Formula & Symmetry & System & Theory & Result \\
\hline
ordered In$_{0.5}$Ga$_{0.25}$Al$_{0.25}$As & Pm, monoclinic & - & B3LYP & calculated energy gap 0.90 eV \\
TiS$_2$ & - & nanosheet, two layers, turned 180°, S over S & SCAN & electron affinity (EA) 5.92 eV \\
MoTe$_2$ & - & nanosheet, two layers, turned 180°, Te over Mo & HSEsol & calculated direct band gap 1.583 eV \\
ordered CoCuAl$_{0.5}$In$_{0.5}$ & P3m1, trigonal & 2 + 2 superlattice & DFT-PBE & formation energy from the elements 0.23 eV per atom \\